Computed values

crystal & symmetry & system & method & remark & substitutional energy [eV] \\
\hline
Cu₃Sn & P6₃/mmc, No. 194 & point defect Ni_Sn, 1 in 6 & HSE06 & doubtful & 1.0 \\
V₄ZnGeC₂ & P6̄m2, No. 187 & point defect B_C, 1 in 8 & mBEEF & doubtful: it includes the strain energy of another functional's geometry & 0.7 \\
LaRh₂PtB & P2/m, No. 10 & point defect Y_La, 1 in 6 & PBEsol & - & -0.5 \\
In₃Ga₂AlAs₆ & P1, No. 1 & point defect S_As (site 1 of 3), 1 in 18 & LDA & doubtful: it includes the strain energy of another functional's geometry & -0.2 \\